First-principles data

According to HSE06 hybrid DFT, a W<sub>Hf</sub>-H<sub>i</sub> pair in HfZrO<sub>4</sub> [Pc] (polar orthorhombic phase, Hf and Zr in alternate (001) planes, charge +1, spin 1, about C1 symmetry, nucleus: O with 1 W at 2.07 Å, 2 Zr at 2.15 to 2.28 Å and 1 Hf at 2.23 Å, 2.07 Å from the atom with the most spin) has an isotropic ¹⁷O hyperfine coupling a of 1.03 MHz, an axial ¹⁷O hyperfine coupling b (A∥ = a + 2b) of 2.30 MHz, a net spin on the atom (in its Voronoi cell) of 0.068 electrons and a net p spin on the atom (in its PAW sphere) of 0.019 electrons.
At the TASK on r²SCAN geometries level, R3m-structured InGaZnO<sub>4</sub> with 4.9×10²⁰ Sb atoms per cubic centimeter in place of 4% of its Zn atoms (crystal with separate Ga and Zn layers, neutral dopants in a periodic supercell, undoped r2SCAN lattice parameters, C<sub>s</sub> site symmetry, without SOC) (remark: not checked against measurements) shows a Fermi level above the conduction band edge of 0.610 eV.
At the r²SCAN ΔSCF level, a Lu<sub>Hf</sub>-Ta<sub>Hf</sub> pair in m-HfO<sub>2</sub> (charge 0, atom: Ta with 7 O at 1.91 to 2.21 Å, part of the defect) (remark: such values missed their lab check, which had only other elements; the frozen core may make Ta's shifts 10 to 20% too large) shows a core-level Ta 4f binding-energy shift (relative to Ta on Hf's site at charge +1) of -0.30 eV, an initial-state part of the Ta 4f shift (relative to Ta on Hf's site at charge +1) of -0.30 eV and a final-state (screening) part of the Ta 4f shift (relative to Ta on Hf's site at charge +1) of 0.00 eV.
At the r²SCAN+rVV10 level, the reaction Sc(PEt3)2* + 3 F* → Sc vacancy + ScF3(PEt3)2(g) at a top Sc atom (originally bonded to 5 F) on fivefold-coordinated site on ScF<sub>3</sub>(100) (1.62 nm² surface cell) (remark: not checked against measurements; a state may be metastable; includes a rearrangement of the surface; the vacancy's form may be peculiar to r2SCAN+rVV10) shows a desorption energy of the etch product of 4.58 eV.
At the HSE06 hybrid DFT level, C on N's site next to Mg on B's site in BN [F-43m] (charge -1, spin 1/2, about C3v symmetry, nucleus: N with 4 B at 1.55 to 1.58 Å, 2.6 Å from the atom with the most spin, mean of 6 alike) (remark: the sign means little, as η is near 1) shows a quadrupole coupling eQVzz/h of ¹⁴N of 0.19 MHz and a field-gradient asymmetry η of 1.
At the r²SCAN+rVV10 level, GaN:Zn,Ti (8.33 and 8.33 cat%, respectively), layered hexagonal structure with the layers fixed flat (epitaxial constraint: wurtzite-phase (0001), biaxial strain +2%, single quasirandom configuration, Ga<sub>40</sub>Zn<sub>4</sub>Ti<sub>4</sub>N<sub>48</sub>) (remark: not checked against measurements) shows an energy relative to the wurtzite film of 371.0 meV per formula unit.
At the r²SCAN+rVV10//rev-vdW-DF2 level, Co(CO)<sub>4</sub>(ads) → Co(CO)<sub>3</sub>(ads) + CO(ads) on CoSi<sub>2</sub>(111) (Si termination, Co precoverage 5.4 nm⁻²) (surface cell area 1.12 nm²) (remark: the same calculation in rev-vdW-DF2 missed its lab check on clean surfaces' barriers; may include the slab's own magnetism; an adsorbed state may be short-lived; it may split as it lands; the program warned about an electronic state; no saddle, as the path falls straight to the products; the top lies below the separated reactants or products) shows an energy of the proposed path's top above the adsorbed reactant of -0.06 eV.
At the r²SCAN+rVV10 on r²SCAN geometries level, the recoil ejection of WCl from the surface of initially bare W(110), then modified (added Cl: 3.5 per nm²) (kick along the outward normal to the group WCl as a whole with ligands that it shared with its neighbours, which has 10 W-W and 2 Cl-W bonds to the surface and whose W lies 1.91 Å below the highest atom, 0.85 nm² cell at 0 K) (remark: the same calculation in r2SCAN missed its lab check on differences between elements' cohesive energies) shows a frozen-atom removal energy (to take neutral WCl far away with every atom frozen) of 11.43 eV.
According to r2SCAN meta-GGA, an O atom (bonded to 3 Ga; 2.82 Å from the defect) at an O vacancy (charge +2; the missing O was bonded to 3 Ga; nearest metals Ga at 2.0 Å, Ga at 2.0 Å, Ga at 2.3 Å, Ga at 2.8 Å and Ga at 3.0 Å) in amorphous In-Ga oxide (In:Ga = 1:5) (remark: not checked against measurements; a learned potential made the glass; without the cell's charged background, about 0.2 eV higher per unit of positive charge; with the core hole its sign may differ) has an initial-state O 1s binding-energy shift (relative to its element's mean in the defect-free film) of 0.22 eV and an initial-state O 1s binding-energy shift (relative to the same atom without the defect) of 0.43 eV.
At the r²SCAN+rVV10 level, the band of the bend of CH bonded to two C and Cu (mixed with the bend of CH bonded to two C; the 3rd highest in wavenumber of 8 such; 2 modes per cell) at the reacting site after the step RuCp2 → Ru(C5H5)* + C5H5* on clean (111) surface of copper (cell area 0.9 nm²) (remark: the product may have lower forms) shows a share of the named motion in the band of 50 %.
At the HSE06 hybrid DFT level, an Al<sub>Sn</sub>-Zn<sub>Sn</sub> pair in rutile SnO<sub>2</sub> [P4<sub>2</sub>/mnm] (charge -2, spin 1/2, about Cs symmetry, nucleus: O with 1 Al at 2.01 Å and 1 Sn at 2.15 Å, with the most spin) shows a net p spin on the atom (in its PAW sphere) of 0.726 electrons.
According to r²SCAN ΔSCF on r²SCAN+rVV10 geometries, a Hf atom (in C8H25HfN4; bonded to 4 N, and to O of the surface) of reacted Hf(NMe2)4 (turned into C8H25HfN4 (with H from the slab, on O)) on hydroxylated wurtzite ZnO(10-10) (OH_t 3.0 nm⁻², OH_br 3.0 nm⁻², H<sub>2</sub>O 3.0 nm⁻²) (surface concentration Γ = 0.75 nm⁻²) (remark: not checked against measurements; other products may be lower; less sure for a transition metal in a compound) has a core-level Hf 4f7/2 binding-energy shift (relative to Hf bonded to 4 N in gaseous Hf(NMe2)4) of -0.07 eV, an initial-state part of the Hf 4f7/2 shift (relative to Hf bonded to 4 N in gaseous Hf(NMe2)4) of 0.71 eV and a final-state (screening) part of the Hf 4f7/2 shift (relative to Hf bonded to 4 N in gaseous Hf(NMe2)4) of -0.78 eV.
At the LAK on r²SCAN geometries level, a Zn atom (bonded to 5 O; to 4 O without the defect; 3.53 Å from the defect) at an O vacancy (charge +2; the missing O was bonded to 1 In, 1 Ga and 1 Zn; nearest metals Ga at 1.9 Å, Zn at 2.0 Å, In at 2.6 Å, Ga at 3.3 Å and Ga at 3.3 Å) in amorphous InGaZnO_x (In/Ga/Zn molar ratio 2/1/2) (remark: such values missed their lab check; a learned potential made the glass; includes a lasting rearrangement of the glass) shows a quadrupole coupling C_Q of ⁶⁷Zn of -10.4 MHz.
According to rev-vdW-DF2, the band of the Si-H stretch of SiH bonded to three Ru (one mode per cell) at the reacting site after the step SiH3(NiPr2) → SiH3* + NiPr2* on clean (0001) surface of ruthenium (cell area 1.0 nm²) (remark: the product may have lower forms) has a mean length of the stretching bonds of 1.499 Å.
According to HSE06 ΔSCF on r²SCAN+rVV10 geometries, a surface Ti atom (bonded to 5 O, and to As of the adsorbate; 0.8 Å below the adsorbate-free surface's top heavy atom) beside intact adsorbed AsH3 on TiO<sub>2</sub>(101) (anatase, clean surface) (surface concentration Γ = 0.86 nm⁻²) (remark: its lab check passed, but had no case like this; less sure for a transition metal in a compound) has a core-level Ti 2p3/2 binding-energy shift (relative to the substrate's own line) of -0.19 eV.
At the DD-r²SCAN level, As on N's site next to As on N's site in wurtzite GaN [P63mc] (net spin 1 μB at charge +1 and 0 μB at charge 0) (remark: such values missed their lab check) shows a vertical emission energy if radiative (electron capture at charge +1) of 1.61 eV, a vertical photoionization energy (electron release from charge 0) of 2.80 eV, a vertical emission energy if radiative (hole capture at charge 0) of 0.89 eV and a vertical photoionization energy (hole release from charge +1) of 2.08 eV.
According to ωB97X-D3(BJ), the transition state of the gas-phase oxidative addition NiCl2 + SiHCl3 → NiH(SiCl3)Cl2 (triplet path) has a magnitude of the imaginary frequency of 291 cm-1, a total Hirshfeld charge on the first reactant's atoms of -0.17 e and a net spin population on the first reactant's atoms of 1.32.
According to DFT (PBEsol), a single Ru atom adsorbed on the bare (001) surface of monoclinic WO<sub>3</sub> (unreacted with the surface) (remark: the same calculation in r2SCAN+rVV10 missed its lab check) has a binding energy against the free atom (positive if bound) of 4.39 eV.
According to r²SCAN+rVV10, a Cl atom (in AlCl2; bonded to Al; one of 2 alike) of the adsorbed product of the step O-H* + AlCl3 → O-AlCl2* + HCl on Ge(100)-(2×1), with one OH and one H on each dimer, and every OH on the same side of the row (coverage 0.78 per nm²) (remark: the product may have lower forms) has a bond length Cl-Al of 2.11 Å and a height above the adsorbate-free surface's top heavy atom of 2.8 Å.
According to r2SCAN meta-GGA, In on Al's site near the interface of amorphous Al2O3 on amorphous InGaZn4O7 (5.1 Å into the amorphous Al2O3 from interface 2, at a site bonded to 5 O, Fermi level at the VBM of amorphous InGaZn4O7, against tetragonal In and fcc Al) (remark: one site in one model; not checked against measurements) has a formation energy (charge 0) of 4.03 eV.
According to PBEsol on r²SCAN geometries, amorphous GeSe with one added Co atom (q = +1, mean over supercells) (remark: not checked against measurements; a learned potential made the glass; charge or spin leaves the guest in some cells; an electronic state is unsure) has a barrier to migrate 10 Å from its lowest site of 1.73 eV.
According to HSE06 on r²SCAN+rVV10 geometries, the antipolar Pbca phase of ZrO<sub>2</sub> (in-plane lattice fixed to the polar phase's (101) plane at +3% biaxial strain, most stable orientation of this phase) (remark: not checked against measurements) has a highest filled level relative to the polar Pca21 film's (aligned at the anions) of -0.07 eV and a lowest empty level relative to the polar Pca21 film's (aligned at the anions) of -0.21 eV.
According to rev-vdW-DF2, AlH(CH<sub>3</sub>)<sub>2</sub>Cl/Ni<sub>2</sub>Al<sub>3</sub>(10-11) (Al-terminated) (remark: this method missed its lab check) has a formation energy (against Al(s), CH4(g), HCl(g) and H2(g)) of -1.94 eV.
At the transition-state theory on rev-vdW-DF2//r²SCAN+rVV10 level, the reaction AsH2C(CH3)3(g) → AsHC(CH3)3* + H* (dissociative adsorption; AsHC(CH3)3 goes to the Ga atom and H to the As atom) at the two atoms of one dimer (bare Ga and bare As) on (001)-oriented GaAs with a clean c(4×4)α surface (middle dimer of the dimer group, 1.28 nm² slab cell) (remark: r2SCAN+rVV10 missed its lab check on barriers) shows a log10 of the rate constant of crossing the barrier in s⁻¹ (from the adsorbed state, 400 °C) of 4.4, a log10 of the rate constant of crossing the barrier in s⁻¹ (from the adsorbed state, 550 °C) of 6.0 and a log10 of the rate constant of crossing the barrier in s⁻¹ (from the adsorbed state, 700 °C) of 7.1.